DFT results

- tetragonal Ti<sub>8</sub>N<sub>4</sub>O (space group #115), C at the N position (C<sub>N</sub>) (site 2 of 3), sublattice concentration 1/8: rMS-RPBEl (remark: doubtful: it includes the strain energy of another functional's geometry) substitution energy 1.35 eV
- HfVPd3Te10 (space group P1), neutral Te vacancy (site 7 of 10), 30-atom cell: DFT (r2SCAN) density of states within about 0.4 eV of the Fermi level 0.408 states/eV per atom, spin polarisation near the Fermi level 15.87 %, net spin moment of the cell 2.803 μB, largest spin moment on one atom 1.766 μB
- monoclinic Pt<sub>3</sub>Cu (space group #12), neutral N in an interstitial position (N<sub>i</sub>), 36-atom supercell: HSEsol density of states within about 0.4 eV of the Fermi level 0.630 states/eV per atom
- tetragonal FeCo<sub>2</sub>PtNi<sub>4</sub> (space group #99), neutral Ni-on-Co antisite defect (Ni<sub>Co</sub>), 32-atom cell, μ<sub>i</sub> = μ<sub>i</sub>(pure element): DFT (PBEsol) formation energy -0.03 eV
- Ru3Co2Ni2 (space group R-3m): DFT (r2SCAN) magnetic moment 1.00 μB/atom
- TiSiSb (space group P4/nmm), (100) surface, 10.8 Å film: SOGGA (remark: doubtful: it includes the strain energy of another functional's geometry) surface energy 1.76 J/m2
- triclinic V<sub>2</sub>AgO<sub>6</sub> (space group #2), neutral Ag monovacancy (v<sub>Ag</sub>), 36-atom supercell: r²SCAN0 calculated widest gap near the Fermi level 1.528 eV, calculated gap between filled and empty levels 0.926 eV, net spin moment of the cell 1 μB, largest spin moment on one atom 0.342 μB
- monoclinic WMo<sub>3</sub>S<sub>3</sub>Se<sub>5</sub> (space group #8), neutral Mo monovacancy (V<sub>Mo</sub>) (next to 4 S and 2 Se), 24-atom supercell: r²SCAN+D3(BJ) calculated widest gap near the Fermi level 0.222 eV, calculated gap between filled and empty levels 0.222 eV